Task: estimate the r2SCAN result for Mg2BaP2 (space group #164).
Answer: average volume per atom 25.1 Å³ per atom

Q: What does PBEsol+DMFT at 600 K with a fixed double counting, paramagnetic give for GaV2Nb (space group #131) (double counting: fixed, bands: pbesol, kelvin: 600)?
A: The gap in the paramagnetic DMFT spectral function is 0.0 eV, the m*/m_DFT from DMFT is 1.50, the γ_DMFT per f.u. is 29.1 mJ/(mol K²), the largest long-lived local moment along one axis in paramagnetic DMFT is 0.70 μ_B and the max. local √⟨m_z²⟩ (DMFT) is 2.02 μ_B.

Q: What does r2SCAN+rVV10 give for Zr2CO2 (space group #12)?
A: The E_form is -2.49 eV atom⁻¹.

Task: estimate the r2SCAN result for Ga2Fe3Zr3Si (space group #189).
Answer: magnetic moment per atom 0.00 Bohr magnetons per atom

Task: estimate the r2SCAN result for ordered Mg0.25Cd0.5Zn0.25Te (space group #82).
Answer: compression modulus 42 GPa

Task: estimate the r2SCAN result for Fe2CuS4 (space group #160).
Answer: compression modulus 107 GPa

Q: What does r2SCAN give for Mo2WBe3N6 (space group #185)?
A: The average volume per atom is 8.8 Å³ per atom.

Task: estimate the r2SCAN result for In3ScO3 (space group #12).
Answer: magnetic moment per atom 0.00 Bohr magnetons per atom

Q: What does r2SCAN give for TiPd6BaSe2S6 (space group #148)?
A: The average volume per atom is 19.2 Å³ per atom.

Q: What does r2SCAN+rVV10 give for AlY3Sb4 (space group #156) (spin-unpolarized)?
A: The average volume per atom is 29.6 Å³ per atom.

Task: estimate the r2SCAN result for Zn3CaS4 (space group #31).
Answer: mass per unit volume 3.69 g/cm³, decomposition energy ΔE_d (compound minus competing phases) 22 meV per atom and E_coh per atom 3.62 eV atom⁻¹

Q: What does r2SCAN+U give for FeBi3O6 (space group #36)?
A: The average volume per atom is 15.4 Å³ per atom.

Q: What does r2SCAN give for MoMnC (space group Pna21)?
A: The mass per unit volume is 7.73 g/cm³, the decomposition energy ΔE_d (compound minus competing phases) is 65 meV per atom, the E_coh per atom is 5.54 eV atom⁻¹ and the density of states at the Fermi level is 0.24 per eV per atom.

Q: What does r2SCAN give for TiFeN (space group #129)?
A: The compression modulus is 220 GPa.

Q: What does r2SCAN give for FeMn3B16 (space group #10)?
A: The Young modulus is 584 GPa.

Task: estimate the r2SCAN result for TaVWCrAgAl (space group P4mm).
Answer: magnetic moment per atom 0.04 Bohr magnetons per atom

Q: What does r2SCAN+rVV10 give for Au2SbSe3 (space group #164)?
A: The magnetic moment per atom is 0.00 Bohr magnetons per atom.

Task: estimate the r2SCAN+U+rVV10 result for FeBi2O5 (space group #1).
Answer: average volume per atom 13.3 Å³ per atom

Q: What does r2SCAN+rVV10 give for GeV2O7 (space group #62)?
A: The E_form is -2.29 eV atom⁻¹.

Q: What does r2SCAN+rVV10 give for Sc2SnSe5 (space group P-1)?
A: The E_form is -1.32 eV atom⁻¹.

Task: estimate the r2SCAN+U result for SnCu3O5 (space group #33).
Answer: magnetic moment per atom 0.00 Bohr magnetons per atom

Task: estimate the r2SCAN+U+rVV10 result for TiPb2O3 (space group #63).
Answer: magnetic moment per atom 0.00 Bohr magnetons per atom

Task: estimate the r2SCAN result for GaSc3O4 (space group #164).
Answer: average volume per atom 14.9 Å³ per atom

Q: What does r2SCAN give for MoGa2O6 (space group #13)?
A: The E_form is -2.04 eV atom⁻¹.

Task: estimate the r2SCAN result for ScRuMoO6 (space group Pc).
Answer: theoretical minimum direct band gap 0.16 eV

Task: estimate the r2SCAN result for barium yttrium tantalate (Ba2YTaO6) (space group #87).
Answer: mass per unit volume 7.05 g/cm³, decomposition energy ΔE_d (compound minus competing phases) -85 meV per atom and E_coh per atom 6.80 eV atom⁻¹

Q: What does derived from diffusion Monte Carlo on cohesion (with LDA's fixed nodes) and from the RPA on formation and cohesion (on r2SCAN's orbitals) give for Sr2SeI2 (space group #166)?
A: The RPA underestimation of the cohesive energy is 0.20 eV atom⁻¹.

Task: estimate the r2SCAN result for ZnBi2O6 (2 0 1) (space group #136).
Answer: surface energy per unit area 0.83 J/m2

Q: What does r2SCAN give for Cu5ScO4 (space group P2/c)?
A: The average volume per atom is 12.4 Å³ per atom.

Q: What does r2SCAN give for IrFe (space group #187)?
A: The magnetic moment per atom is 0.00 Bohr magnetons per atom.

Task: estimate the r2SCAN+rVV10 result for Sn2ZrSe6 (space group #162).
Answer: magnetic moment per atom 0.00 Bohr magnetons per atom

Q: What does r2SCAN+rVV10 give for HfInScS5 (space group #160)?
A: The E_form is -1.56 eV atom⁻¹.